Computed values

Within DFT (r2SCAN), an O atom (bonded to 1 In, 1 Ga and 1 Zn; to 1 In, 2 Ga and 1 Zn without the defect; 2.45 Å from the defect) at an O vacancy holding one H (charge +1; as H on metal; the missing O was bonded to 1 In, 1 Ga and 1 Zn; nearest metals Ga at 2.0 Å, Zn at 2.0 Å, In at 2.2 Å, In at 3.2 Å and In at 3.3 Å) in non-crystalline In–Ga–Zn oxide with [In]:[Ga]:[Zn] = 4:2:3 (remark: such values missed their lab check; a learned potential made the glass; includes a lasting rearrangement of the glass) is found to have a ¹⁷O quadrupole coupling C_Q (eQV_zz/h) of 4.80 MHz and a quadrupolar asymmetry of 0.27. An O atom (in Cl2HMoO2; bonded to H and Mo; donating an H bond to O) of the adsorbed product of the step O-MoOCl3* + H2O → O-MoOCl2(OH)* + HCl (earlier: MoOCl4 binds at O-H and loses Cl as HCl) on SiO2(101) (α-cristobalite, single SiOH: 4.9 nm⁻²) (0.61 nm⁻² coverage) was studied in r2SCAN ΔSCF on r2SCAN+rVV10 geometries (remark: not checked against measurements; the product may have lower forms), where its O 1s binding energy minus that of O bonded to Mo in gaseous MoOCl4 equals -1.63 eV, its O 1s initial-state shift vs. Mo-bound O in MoOCl4(g) equals -1.53 eV and its final-state term of ΔBE(O 1s) vs. gas-phase MoOCl4 (reference O bonded to Mo) equals -0.10 eV. An O atom (bonded to 1 In, 1 Ga and 2 Zn; 2.58 Å from the defect) at interstitial H (charge +1; as a hydroxyl; nearest metals Ga at 2.4 Å, Zn at 2.5 Å, In at 2.9 Å, Zn at 2.9 Å and Zn at 3.0 Å) in reduced-density amorphous InGaZnO4 (ρ = 5.24 g cm⁻³) was studied in DFT (r2SCAN) (remark: not checked against measurements; a learned potential made the glass; includes a lasting rearrangement of the glass; without the cell's charged background, about 0.2 eV higher per unit of positive charge; with the core hole its sign may differ), where its O 1s binding energy shift in the initial-state approximation, relative to the O mean in the pristine film equals 0.39 eV and its change in the atom's initial-state O 1s binding energy on introducing the defect equals 0.02 eV. An O atom (bonded to 2 In and 1 Zn; 3.04 Å from the defect) at an O vacancy (charge 0; the missing O was bonded to 1 In, 1 Ga and 2 Zn; nearest metals Zn at 1.6 Å, Ga at 1.8 Å, Zn at 1.8 Å, In at 2.9 Å and Zn at 3.4 Å) in non-crystalline In–Ga–Zn oxide with [In]:[Ga]:[Zn] = 2:1:2 was studied in DFT (r2SCAN) (remark: not checked against measurements; a learned potential made the glass; with the core hole its sign may differ), where its O 1s binding energy shift in the initial-state approximation, relative to the O mean in the pristine film equals -0.30 eV and its change in the atom's initial-state O 1s binding energy on introducing the defect equals -0.30 eV. self-trapped holes (a peroxide at charge +2) in amorphous In-Zn oxide (In:Zn = 1:1) (on atoms within a few Å of an O site at the top of the valence band, originally bonded to Zn at 1.97 Å, Zn at 2.05 Å, In at 2.15 Å, In at 2.19 Å) was studied in DFT (r2SCAN) (remark: a learned potential made the glass; not checked against measurements, and a related check on crystals missed; one site in one model; includes a lasting rearrangement of the glass), where its (2+/0) defect level below the bottom of the conduction band equals 0.90 eV and its (2+/0) defect level above the top of the valence band equals 0.10 eV. the breakup of a C6 chain into CCCCC and atomic carbon (all adsorbed) on the (321) face of molybdenum (chain-C6: a chain of bare carbon atoms) was studied in rev-vdW-DF2 (remark: not checked against measurements), where its reaction energy with each species adsorbed separately equals -0.33 eV. Within HSE06-D3(BJ)//r2SCAN+rVV10, the reaction PH3(g) + H* → PH2* + H2(g) (exchange with a surface group; the two bonds swap partners) at a surface Si atom on H-covered Si(001)-2×1, strained by +1.5% in its plane (2.44 nm² cell) (remark: not checked against measurements) is found to have a ΔE_ads before reaction (negative if bound) of -0.34 eV, a reaction energy after desorption of the gaseous product, relative to the separated reactants of -0.35 eV, a reaction energy to the adsorbed product state, referenced to the separated reactants, before desorption of -0.40 eV and a desorption energy of the gas-phase product of 0.06 eV. Within DFT-PBEsol, the band of the C-H stretch of CH3 bonded to N (the 3rd highest in wavenumber of 3 such; one mode per cell) at the reacting site after the step SiMe3(NMe2) → SiMe3* + NMe2* on clean monoclinic HfO2(-111) surface (lateral cell size 1.3 nm²) (remark: not checked against measurements; the product may have lower forms) is found to have a per-cell infrared absorption intensity for light polarized normal to the surface of 8.2 km/mol.